Computed values

At the r²SCAN+rVV10 on rev-vdW-DF2 geometries level, an ordered monolayer of the phosphonic acid C10H6F17O3P (R-PO(OH)2 → RPO3H* + H*, R = 1H,1H,2H,2H-perfluorodecyl, H* on a surface anion) on bare monoclinic WO3(001) (3.69 molecules per nm², 2 per cell) (remark: not checked against measurements; protons moved, so the layer isn't quite the equation's product) shows a reaction energy per molecule relative to the uncoated surface and gas-phase molecules (negative = favorable) of -2.90 eV.
According to rev-vdW-DF2, an ordered monolayer of the thiol C10H5F17S (R-SH → RS* + ½ H2, R = 1H,1H,2H,2H-perfluorodecyl) on Mo(110) (clean surface) (areal density 2.38 nm⁻², 1-molecule supercell) (remark: not checked against measurements) has a reaction energy per molecule relative to the uncoated surface and gas-phase molecules (negative = favorable) of -3.18 eV, an area-normalized reaction energy with respect to the uncoated substrate and the vapor (negative values favorable) of -7.6 eV/nm² and a surface work function prior to functionalisation of 4.83 eV.
According to BEEF-vdW on rev-vdW-DF2 geometries, an ordered monolayer of the phosphonic acid C11H26NO3P (R-PO(OH)2 → RPO3H* + ½ H2, R = 11-aminoundecyl) on Ru(0001) (clean surface) (areal density 3.17 nm⁻², 1-molecule supercell) (remark: not checked against measurements) has a reaction energy per molecule relative to the uncoated surface and gas-phase molecules (negative = favorable) of -2.30 eV and a surface work function prior to functionalisation of 5.23 eV.
According to BEEF-vdW on rev-vdW-DF2 geometries, an ordered monolayer of the carboxylic acid C13H26O2 (R-COOH → RCOO* + ½ H2, R = dodecyl) on bare TiN(100) (4.48 molecules per nm², 2 per cell) (remark: not checked against measurements) has a reaction energy per molecule relative to the uncoated surface and gas-phase molecules (negative = favorable) of -2.93 eV and a surface work function prior to functionalisation of 3.14 eV.
According to rev-vdW-DF2, an ordered monolayer of the sulfonic acid C4H10O3S (R-SO3H → RSO3* + ½ H2, R = butyl) on bare Cu(111) (4.55 molecules per nm², 1 per cell) (remark: not checked against measurements) has a reaction energy per molecule relative to the uncoated surface and gas-phase molecules (negative = favorable) of -1.23 eV, an area-normalized reaction energy with respect to the uncoated substrate and the vapor (negative values favorable) of -5.6 eV/nm² and a surface work function prior to functionalisation of 5.07 eV.
According to optB88-vdW on rev-vdW-DF2 geometries, an ordered monolayer of the amine C8H19N (R-NH2 → RNH2*, R = octyl) on bare Co(0001) (3.81 molecules per nm², 1 per cell) (remark: not checked against measurements) has a reaction energy per molecule relative to the uncoated surface and gas-phase molecules (negative = favorable) of -1.69 eV.
According to BEEF-vdW on rev-vdW-DF2 geometries, an ordered monolayer of the sulfonic acid C6H6O3S (R-SO3H → RSO3* + ½ H2, R = phenyl) on bare W(110) (3.54 molecules per nm², 1 per cell) (remark: not checked against measurements) has a reaction energy per molecule relative to the uncoated surface and gas-phase molecules (negative = favorable) of -2.26 eV and a surface work function prior to functionalisation of 5.06 eV.
At the BEEF-vdW on rev-vdW-DF2 geometries level, an ordered monolayer of the carboxylic acid C13H23F3O2 (R-COOH → RCOO* + H*, R = 12,12,12-trifluorododecyl, H* on a surface anion) on pristine m-HfO2(-111) (areal density 4.58 nm⁻², 2-molecule supercell) (remark: not checked against measurements) shows a reaction energy per molecule relative to the uncoated surface and gas-phase molecules (negative = favorable) of -1.98 eV.
At the optB88-vdW on rev-vdW-DF2 geometries level, an ordered monolayer of the thiol C6H6S (R-SH → RS* + H*, R = phenyl, H* on a surface anion) on clean α-Al2O3(0001) surface (areal density 3.41 nm⁻², 2-molecule supercell) (remark: not checked against measurements) shows a reaction energy per molecule relative to the uncoated surface and gas-phase molecules (negative = favorable) of -2.12 eV.
At the r²SCAN+rVV10 on rev-vdW-DF2 geometries level, an ordered monolayer of the alkene C14H28 (Si-H* + R-CH=CH2 → Si-CH2CH2R*, R = dodecyl) on Si(111) surface whose outermost atoms are each bonded to one terminal H (areal density 5.21 nm⁻², 2-molecule supercell) (remark: not checked against measurements) shows a reaction energy per molecule relative to the uncoated surface and gas-phase molecules (negative = favorable) of -1.87 eV.
At the BEEF-vdW on rev-vdW-DF2 geometries level, an ordered monolayer of the sulfonic acid C6H6O3S (R-SO3H → RSO3* + H*, R = phenyl, H* on a surface anion) on bare (101) surface of anatase TiO2 (areal density 3.45 nm⁻², 2-molecule supercell) (remark: not checked against measurements) shows a reaction energy per molecule relative to the uncoated surface and gas-phase molecules (negative = favorable) of -1.50 eV.
At the rev-vdW-DF2 level, an ordered monolayer of the sulfonic acid C4H10O3S (R-SO3H → RSO3* + H*, R = butyl, H* on a surface anion) on bare Cu2O(111) (4.84 molecules per nm², 3 per cell) (remark: not checked against measurements; a non-stoichiometric surface may be more stable; not every molecule is bonded to the surface; protons moved, so the layer isn't quite the equation's product; includes a rearrangement of the surface) shows a reaction energy per molecule relative to the uncoated surface and gas-phase molecules (negative = favorable) of -1.83 eV and an area-normalized reaction energy with respect to the uncoated substrate and the vapor (negative values favorable) of -8.9 eV/nm².